Simulation summary

Formula	Space group	Theory	v_t (polycrystal) [km s⁻¹]	Θ_D (elastic) [K]
rhombohedral TaRhCuNi3	#160	r²SCAN	3.071	445.3
orthorhombic Fe3RuCo2Ni2	#42	PET-OMat-S (machine-learned potential)	2.961	432.6
orthorhombic Ta3Mn3Co3Al2Ga	#44	GGA-PBEsol	3.370	478.9
orthorhombic BaSrCu6O8	#71	MACE-MPA-0 (machine-learned potential)	2.664	360.4
cubic La4PoTe3	#221	r²SCAN	1.803	184.2
monoclinic Cd2Hg8Se3S5Te2	#5	Stillinger-Weber (force field)	1.675	185.4
monoclinic Pb3Sn3S4TeSe	#8	PET-OMAD-S (machine-learned potential)	1.910	213.3
triclinic ordered Hf0.5Zr0.5Si2	#2	PET-OMAD-S (machine-learned potential)	3.759	489.9
CoPt5Cu4	P4/mmm	r²SCAN	2.166	304.6
Cs4Sn3PbBr12	I4/m	MACE-MPA-0 (machine-learned potential)	1.377	132.8
monoclinic Ba3Sr3Bi2SbCl3	#8	HSE	1.188	117.0
Zn3Hg3Se4Te2	Cm	Stillinger-Weber (force field)	1.823	202.3